1. Co1 Mg5 O6 in P3m1: PBE formation energy -2.3 eV atom⁻¹